Compound  Case  experiment  Theory  Result
rutile-type silica  (110) surface, slab thickness = 9.0 Å  SiO2 (amorphous): electron affinity = 0.9 eV (300 K, approximate)  RPBE  E_vac − E_CBM 4.17 eV
WSeTe  isolated sheet  -  GGA-PBE  lattice parameter a 3.431 angstrom; thickness between the outermost atoms 3.496 angstrom